First-principles data

orthorhombic PbRb₂Te₂ in Ibam
functional: PET-OMat-S (machine-learned potential)
remark: without LO-TO splitting
highest-frequency Γ mode without LO–TO splitting: 108 cm⁻¹

Ruddlesden–Popper Hf₂Ba₃S₇ in I4/mmm
functional: PET-OMat-S (machine-learned potential)
remark: without LO-TO splitting
highest-frequency Γ mode without LO–TO splitting: 365 cm⁻¹

Ti2WMoCo8 in P3m1
functional: GGA-PBEsol
remark: without LO-TO splitting
highest-frequency Γ mode without LO–TO splitting: 395 cm⁻¹

monoclinic Hg₃Cd₂S₂Te₃ in Cm
functional: PET-OMAD-S+D3(BJ) (machine-learned potential)
remark: without LO-TO splitting
highest-frequency Γ mode without LO–TO splitting: 273 cm⁻¹

SrPdBr6 in R-3
functional: LDA
remark: without LO-TO splitting
highest-frequency Γ mode without LO–TO splitting: 253 cm⁻¹

rhombohedral NiFe₅Re in R3m
functional: MACE-MPA-0 (machine-learned potential)
remark: without LO-TO splitting
highest-frequency Γ mode without LO–TO splitting: 210 cm⁻¹

monoclinic ordered Ga₂S₀.₅Te₂.₅ in C2/m
functional: MACE-MPA-0 (machine-learned potential)
remark: without LO-TO splitting
highest-frequency Γ mode without LO–TO splitting: 180 cm⁻¹

orthorhombic Al₂GaPAs₂ in Imm2
functional: GGA-PBEsol
remark: without LO-TO splitting
highest-frequency Γ mode without LO–TO splitting: 424 cm⁻¹

MnNi6Hg in P-6m2
functional: PET-OMat-S (machine-learned potential)
remark: without LO-TO splitting
highest-frequency Γ mode without LO–TO splitting: 260 cm⁻¹

orthorhombic CdUO₄ in Cmmm, uniaxially strained by +0.8% along [001]
functional: GGA-PBEsol
remark: without LO-TO splitting
highest-frequency Γ mode without LO–TO splitting: 706 cm⁻¹

trigonal MoLaSbO₆ in P312
functional: GGA-PBEsol
remark: without LO-TO splitting
highest-frequency Γ mode without LO–TO splitting: 708 cm⁻¹

orthorhombic SnAl₅Ni₆ in Cmmm
functional: GGA-PBEsol
remark: without LO-TO splitting
highest-frequency Γ mode without LO–TO splitting: 350 cm⁻¹

MgRuGa in Amm2
functional: GGA-PBEsol
remark: without LO-TO splitting
highest-frequency Γ mode without LO–TO splitting: 365 cm⁻¹

hexagonal CdGa₅Ba₅ in P-6m2
functional: PET-OMAD-S (machine-learned potential)
remark: without LO-TO splitting
highest-frequency Γ mode without LO–TO splitting: 185 cm⁻¹

cubic Bi₃Rh₄Ti₄As in P-43m
functional: PET-OMAD-S (machine-learned potential)
remark: without LO-TO splitting
highest-frequency Γ mode without LO–TO splitting: 255 cm⁻¹

Ni3AgCu2Al2 in R3m
functional: MACE-MPA-0 (machine-learned potential)
remark: without LO-TO splitting
highest-frequency Γ mode without LO–TO splitting: 288 cm⁻¹

monoclinic Ni₈CoFe₃ in C2/m
functional: MEAM (force field)
remark: without LO-TO splitting
highest-frequency Γ mode without LO–TO splitting: 307 cm⁻¹

ScHI2 in R3m
functional: r2SCAN+D3(BJ)
remark: without LO-TO splitting
highest-frequency Γ mode without LO–TO splitting: 901 cm⁻¹

hexagonal YPo in P6₃/mmc
functional: r²SCAN
remark: without LO-TO splitting
highest-frequency Γ mode without LO–TO splitting: 149 cm⁻¹

orthorhombic Al₄InP₄N in Imm2
functional: SOGGA11
remark: without LO-TO splitting
highest-frequency Γ mode without LO–TO splitting: 495 cm⁻¹

cubic Al₄CoCdO₈ in F-43m
functional: GGA-PBEsol
remark: without LO-TO splitting
highest-frequency Γ mode without LO–TO splitting: 812 cm⁻¹

rhombohedral Hg₂Pb₃Se₅ in R-3m
functional: MACE-MPA-0 (machine-learned potential)
remark: without LO-TO splitting
highest-frequency Γ mode without LO–TO splitting: 150 cm⁻¹

rhombohedral Ga₆InN₇ in R3m
functional: PET-OMat-S (machine-learned potential)
remark: without LO-TO splitting
highest-frequency Γ mode without LO–TO splitting: 691 cm⁻¹

orthorhombic NbY₃O₇ in Pnma
functional: MACE-MPA-0 (machine-learned potential)
remark: without LO-TO splitting
highest-frequency Γ mode without LO–TO splitting: 849 cm⁻¹

MgLi2SiS4 in I-42m
functional: PET-MAD-S 1.6 (machine-learned potential)
remark: without LO-TO splitting
highest-frequency Γ mode without LO–TO splitting: 518 cm⁻¹

tetragonal Fe₄USi₄ in I4/m
functional: SevenNet-0 (machine-learned potential)
remark: not the ground state; without LO-TO splitting
highest-frequency Γ mode without LO–TO splitting: 454 cm⁻¹

trigonal Co₂ZrSb₂ in P-3m1
functional: MACE-MPA-0 (machine-learned potential)
remark: without LO-TO splitting
highest-frequency Γ mode without LO–TO splitting: 206 cm⁻¹

tetragonal Sc₄AsSe₃ in I4/mmm
functional: GGA-PBEsol
remark: without LO-TO splitting
highest-frequency Γ mode without LO–TO splitting: 266 cm⁻¹

tetragonal AlAgRhTi in I-4m2
functional: HSE06
remark: without LO-TO splitting
highest-frequency Γ mode without LO–TO splitting: 317 cm⁻¹

Bi4Sb2S9 in Cm
functional: PET-OMat-S+D3(BJ) (machine-learned potential)
remark: without LO-TO splitting
highest-frequency Γ mode without LO–TO splitting: 274 cm⁻¹

Mn2Pd4InBi in R-3m
functional: MACE-MPA-0 (machine-learned potential)
remark: without LO-TO splitting
highest-frequency Γ mode without LO–TO splitting: 159 cm⁻¹

cubic PtLi₂F₆ in Fm-3m
functional: SevenNet-0+D3(BJ) (machine-learned potential)
remark: without LO-TO splitting
highest-frequency Γ mode without LO–TO splitting: 609 cm⁻¹